DFT results

the gas-phase dissociation AlHI2 → AlI2 + H was studied in CCSD(T)//ωB97X-D3(BJ) (remark: not checked against measurements), where its energy required to break the bond at T = 0 K equals 3.41 eV.
Within ωB97M-V//ωB97X-D3(BJ), the gas-phase dissociation GaMe(NiPr2) → Ga(NiPr2) + CH3 (remark: not checked against measurements) is found to have an energy required to break the bond at T = 0 K of 1.01 eV.
the gas-phase dissociation Ni(PMe3) → Ni + PMe3 was studied in ωB97M-V//ωB97X-D3(BJ) (remark: not checked against measurements; unsure, as CCSD(T) disagrees; the double hybrid and the other functionals disagree; a ground state's spin is unsure), where its energy required to break the bond at T = 0 K equals 1.08 eV.
the gas-phase dissociation TaEtCl2 → TaCl2 + C2H5 was studied in ωB97M-V//ωB97X-D3(BJ) (remark: not checked against measurements; a ground state's spin is unsure), where its energy required to break the bond at T = 0 K equals 2.92 eV.
Within ωB97M-V//ωB97X-D3(BJ), the fragmentation of ReF into rhenium and fluorine atoms in the vapor phase (remark: not checked against measurements; includes a large, rough spin-orbit shift; a ground state's spin is unsure) is found to have an energy required to break the bond at T = 0 K of 4.48 eV.
the gas-phase dissociation NiMe2 → NiMe + CH3 was studied in PBE0-D3(BJ)//ωB97X-D3(BJ) (remark: not checked against measurements; a ground state's spin is unsure), where its energy required to break the bond at T = 0 K equals 1.86 eV.
Within r2SCAN-D4//ωB97X-D3(BJ), the gas-phase dissociation Ir(EtCp)(cod) → Ir(EtCp) + cod (cod: 1,5-cyclooctadiene) (remark: not checked against measurements) is found to have an energy required to break the bond at T = 0 K of 5.26 eV.
Within B2GP-PLYP-D3(BJ)//ωB97X-D3(BJ), the gas-phase dissociation TiCl4(NCMe) → TiCl3(NCMe) + Cl (NCMe: acetonitrile) (remark: not checked against measurements) is found to have an energy required to break the bond at T = 0 K of 3.32 eV.
Within r2SCAN-D4//ωB97X-D3(BJ), the dissociation of CS₂ into CS and S in the gas phase (remark: not checked against measurements) is found to have an energy required to break the bond at T = 0 K of 5.08 eV.
the gas-phase dissociation ZnCl(StBu) → ZnCl + StBu was studied in r2SCAN-D4//ωB97X-D3(BJ) (remark: not checked against measurements), where its energy required to break the bond at T = 0 K equals 3.33 eV.
Within r2SCAN-D4//ωB97X-D3(BJ), the gas-phase dissociation nBu → CH3CH2CH2CH + H (parent molecule: butyl radical) (remark: not checked against measurements; a ground state's spin is unsure) is found to have an energy required to break the bond at T = 0 K of 4.46 eV.
the removal of CO from gaseous GaBr₃(CO) to leave GaBr₃ was studied in PBE0-D3(BJ)//ωB97X-D3(BJ) (remark: not checked against measurements), where its energy required to break the bond at T = 0 K equals 0.30 eV.
Within PBE0-D3(BJ)//ωB97X-D3(BJ), the removal of C₂H₄ from gaseous HfCl₄(C₂H₄) to leave HfCl₄ (remark: not checked against measurements) is found to have an energy required to break the bond at T = 0 K of 0.21 eV.
the gas-phase dissociation IrOI → IrI + O was studied in ωB97M-V//ωB97X-D3(BJ) (remark: not checked against measurements; unsure, as CCSD(T) disagrees; a ground state's spin is unsure; spin-contaminated), where its energy required to break the bond at T = 0 K equals 4.60 eV.
Within CCSD(T)//ωB97X-D3(BJ), the gas-phase dissociation Zn(allyl)Cl → ZnCl + allyl (remark: not checked against measurements) is found to have an energy required to break the bond at T = 0 K of 2.66 eV.
Within CCSD(T)//ωB97X-D3(BJ), the removal of NH₂ from gaseous Sc(NH₂)₃ to leave Sc(NH₂)₂ (remark: not checked against measurements) is found to have an energy required to break the bond at T = 0 K of 4.44 eV.
the dissociation of SnOI into SnO and I in the gas phase was studied in ωB97M-V//ωB97X-D3(BJ) (remark: not checked against measurements), where its energy required to break the bond at T = 0 K equals 0.76 eV.
Within CCSD(T)//ωB97X-D3(BJ), the gas-phase dissociation ScS → Sc + S (remark: not checked against measurements) is found to have an energy required to break the bond at T = 0 K of 4.79 eV.
Within CCSD(T)//ωB97X-D3(BJ), the gas-phase dissociation SnMeI → SnI + CH3 (remark: not checked against measurements) is found to have an energy required to break the bond at T = 0 K of 2.29 eV.
the dissociation of IrCl₂(NH₂) into IrCl(NH₂) and Cl in the gas phase was studied in ωB97M-V//ωB97X-D3(BJ) (remark: not checked against measurements; includes a large, rough spin-orbit shift; a ground state's spin is unsure), where its energy required to break the bond at T = 0 K equals 3.09 eV.
the gas-phase dissociation Mo(NtBu)(NMe2)2 → Mo(NMe2)2 + NtBu was studied in ωB97M-V//ωB97X-D3(BJ) (remark: not checked against measurements; a ground state's spin is unsure), where its energy required to break the bond at T = 0 K equals 4.61 eV.
the dissociation of SiCl(NH₃) into Si(NH₃) and Cl in the gas phase was studied in CCSD(T)//ωB97X-D3(BJ) (remark: not checked against measurements), where its energy required to break the bond at T = 0 K equals 4.22 eV.
Within B2GP-PLYP-D3(BJ)//ωB97X-D3(BJ), the fragmentation of CuO into copper and oxygen atoms in the vapor phase (remark: not checked against measurements) is found to have an energy required to break the bond at T = 0 K of 2.68 eV.
the gas-phase dissociation OsH3 → OsH2 + H was studied in CCSD(T)//ωB97X-D3(BJ) (remark: not checked against measurements), where its energy required to break the bond at T = 0 K equals 2.99 eV.